{"compound": "gaseous RhCp(C2H4)(CO)", "system": "name: carbonyl(cyclopentadienyl)(ethylene)rhodium", "method": "binary-encounter-Bethe (BEB) theory on G0W0 levels//ωB97X-D3(BJ)", "remark": "not checked against measurements", "electron-impact ionization rate coefficient (Maxwellian electrons, kT = 2 eV) [m³/s]": 1.4e-15, "electron-impact ionization rate coefficient (Maxwellian electrons, kT = 3 eV) [m³/s]": 8.4e-15, "electron-impact ionization rate coefficient (Maxwellian electrons, kT = 5 eV) [m³/s]": 4.5e-14, "electron-impact ionization rate coefficient (Maxwellian electrons, kT = 10 eV) [m³/s]": 2.1e-13}
{"compound": "reaction Rh(acac)(cod)* → Rh(acac)* + cod* on Rh(111) precovered with 23.5 B per nm²", "system": "1.57 nm² cell, acac: acetylacetonate, cod: 1,5-cyclooctadiene", "method": "rev-vdW-DF2", "remark": "this method missed its lab check on clean surfaces' barriers; the layer has a lower arrangement that the search missed; the barrier may be far too high, as the path may not begin at the reactant's lowest pose; the surface itself rearranges; the layer rearranges into a higher form than its reference, and a lower one may exist; the search may have missed a lower arrangement of the layer; the path may rise further; only an estimate, as no saddle converged", "energy of the transition state relative to the gas-phase reactant [eV]": -1.96}
{"compound": "fluorinated (111) surface of cubic bixbyite In2O3, 3.4 F atoms/nm²", "system": "ligand transfer F* + HCl → Cl* + HF, which hands Cl to a top In atom (originally bonded to 3 O and 3 F), 1.78 nm² slab cell", "method": "transition-state theory on rev-vdW-DF2//r²SCAN+rVV10", "remark": "r2SCAN+rVV10 missed its lab check on barriers; a barrierless path may exist; the reagent may bind far more strongly at the surface's O", "log10 of the rate constant of crossing the barrier in s⁻¹ (from the adsorbed state, 150 °C)": 7.2}
{"compound": "ordered In0.25Al0.75P", "space_group": "#215", "system": "substitutional Bi impurity at the Al site, an ordered alloy", "method": "DD-RSH-CAM", "distance from the Bi atom to its nearest neighbour, P (charge +2) [Å]": 2.57, "displacement of the Bi atom from the lattice site (charge +2) [Å]": 0.00, "distance from the Bi atom to its nearest neighbour, P (charge +1) [Å]": 2.65, "displacement of the Bi atom from the lattice site (charge +1) [Å]": 0.00}
{"compound": "AlH3(N(CH3)3) adsorbed on Al-terminated Al3Ta(110) precovered with 17.2 Al per nm²", "system": "slab cell with a surface area of 1.4 nm²", "method": "RPBE//rev-vdW-DF2", "remark": "the same calculation in rev-vdW-DF2 missed its lab check on clean surfaces", "adsorption energy (negative if bound) [eV]": -0.01, "change in adsorption energy from the clean surface (positive if weaker) [eV]": 0.74}
{"compound": "Ir", "space_group": "Fm-3m", "system": "atomic F_ads on the (111) face, unreconstructed vicinal (332) surface, close-packed B-type steps (triangular microfacet), terrace width 12.5 Å, one F atom per 8.1 Å of step length", "method": "RPBE on rescaled PBEsol geometries", "remark": "the same calculation in r2SCAN+rVV10 missed its lab check", "binding energy to the step (from its best terrace site to its best step site, positive if it gathers at steps) [eV]": 0.54, "change in the step energy per length (on moving the F from the terrace to the step) [meV/Å]": -66, "log10 of the ratio of its best step site's occupancy to its best terrace site's (dilute Boltzmann estimate at 25 °C)": 9.2, "log10 of the ratio of its best step site's occupancy to its best terrace site's (dilute Boltzmann estimate at 200 °C)": 5.8, "log10 of the ratio of its best step site's occupancy to its best terrace site's (dilute Boltzmann estimate at 400 °C)": 4.1}
{"compound": "ligand-exchange pathway from WH2Cl4 + SiH4 to WH3Cl3 + SiH3Cl in the gas phase", "method": "ωB97M-V//ωB97X-D3(BJ)", "remark": "not checked against measurements", "reaction enthalpy at 298 K [kJ/mol]": -55.0, "Gibbs energy of reaction at 100 °C and 1 bar [kJ/mol]": -59.4, "Gibbs energy of reaction at 200 °C and 1 bar [kJ/mol]": -60.7, "Gibbs energy of reaction at 300 °C and 1 bar [kJ/mol]": -61.9, "Gibbs energy of reaction at 400 °C and 1 bar [kJ/mol]": -63.1}
{"compound": "subsurface interstitial O under the Si/Ti-terminated C54-TiSi2(131) surface", "system": "axes a < b < c, the most weakly bound atom of an adsorbed layer of 9.5 O atoms/nm² (7 per cell), with the others left on the surface, most stable site up to 2.15 Å deep", "method": "rev-vdW-DF2", "remark": "this method missed its lab check on pure metals", "energy relative to O on the surface [eV]": 0.26}
{"compound": "diamond cubic Si", "space_group": "Fd-3m", "system": "As on Si's site next to S on Si's site, charge 0, spin 1/2, about Cs symmetry, nucleus: Si with 1 S at 2.30 Å and 3 Si at 2.33 to 2.35 Å, with the most spin, mean of 2 alike", "method": "HSE06", "remark": "the cell is far too small for this state", "net spin on the atom (in its Voronoi cell) [electrons]": 0.094, "net s spin on the atom (in its PAW sphere) [electrons]": 0.004, "net p spin on the atom (in its PAW sphere) [electrons]": 0.030, "net d spin on the atom (in its PAW sphere) [electrons]": 0.001}
{"compound": "gas-phase dissociation BMe2(Me-amd) → BMe(Me-amd) + CH3", "system": "Me-amd: N,N'-dimethylacetamidinato", "method": "PBE0-D3(BJ)//ωB97X-D3(BJ)", "remark": "not checked against measurements", "bond dissociation energy at 0 K [eV]": 3.31}
{"compound": "TaSi2", "space_group": "P6_222", "system": "O(i) migration, along the fastest diffusion direction, in the (001) plane", "method": "RPBE + harmonic transition-state theory on rescaled r²SCAN geometries and vibrations", "remark": "not checked against measurements; reaching this path from the most stable site may cost more", "log10 of the diffusivity in m²/s (100 °C)": -12.5, "log10 of the diffusivity in m²/s (400 °C)": -9.8, "log10 of the diffusivity in m²/s (800 °C)": -8.6, "activation energy of diffusion (Arrhenius slope at 400 °C) [eV]": 0.44, "log10 of the diffusion prefactor D0 in m²/s (400 °C)": -6.5}
{"compound": "regular Hf-O bond near the interface of HfO2-covered Si(001)", "system": "1.7 Å into the amorphous HfO2 from interface 1, the upper (001) face of Si against HfO2, total charge 0, reaction: among the atoms of Hf-O + H2O, a step that breaks Si-O, Hf-O and O-H and forms Si-O, Si-O and O-H", "method": "HISS", "remark": "one path at one site in one model; not checked against measurements", "reaction energy (final less initial state) [eV]": 1.55}
{"compound": "zinc-blende InP", "space_group": "F-43m", "system": "defect pair of a substitutional oxygen impurity at the phosphorus site and a hydrogen interstitial (O(P)–H(i)), charge +1, spin 1/2, about C3v symmetry, nucleus: In with 1 H at 2.42 Å and 3 P at 2.54 Å, 2.42 Å from the atom with the most spin", "method": "PBEsol on HSE06 geometries", "remark": "this charge is never the stable one", "net spin on the atom (in its Voronoi cell) [electrons]": 0.193}
{"compound": "initially bare GaAs(110), then modified (added Cl: 1.5 per nm²)", "system": "recoil ejection of GaCl from the surface, kick along the outward normal to the group GaCl as a whole, which has 3 Ga-As bonds to the surface and whose Ga lies 1.79 Å below the highest atom, 1.35 nm² cell at 0 K", "method": "r²SCAN molecular dynamics", "remark": "not checked against measurements; the threshold for a recoil of one of its atoms alone could be quite different", "threshold recoil energy [eV]": 4.89, "ratio of the threshold recoil energy to the frozen-atom removal energy": 1.37}
{"compound": "the reaction AlCl3* → AlCl2* + Cl* on Al-terminated θ-CuAl2(001) precovered with 1.1 iPr-amd per nm²", "system": "1.83 nm² cell, iPr-amd: N,N'-diisopropylacetamidinate", "method": "harmonic transition-state theory on r²SCAN+rVV10//rev-vdW-DF2", "remark": "the same calculation in rev-vdW-DF2 missed its lab check on clean surfaces' barriers; may be too fast, as any rise to the separated fragments isn't counted", "log10 of the forward rate constant in s⁻¹ (200 °C)": 8.2, "log10 of the forward rate constant in s⁻¹ (300 °C)": 9.0, "log10 of the forward rate constant in s⁻¹ (400 °C)": 9.5, "log10 of the reaction probability per collision from the gas (300 °C, if the layer doesn't block it)": 0.0}
{"compound": "amorphous In-Ga-Zn oxide (In:Ga:Zn = 3:2:1)", "system": "In atom (neighbours O at 2.07, 2.12, 2.23, 2.39 and 2.39 Å; H at 1.77 Å; nearest metal In at 3.12 Å; 1.77 Å from the defect) at an O vacancy holding two H (charge 0; as two H on metals; the missing O was bonded to 3 In and 1 Ga; nearest metals In at 2.1 Å, Ga at 2.2 Å, In at 2.4 Å, In at 2.4 Å and Ga at 3.7 Å)", "method": "r²SCAN", "remark": "such values missed their lab check, which had only other elements; a learned potential made the glass", "quadrupole coupling C_Q of ¹¹⁵In [MHz]": 405, "field-gradient asymmetry η": 0.81}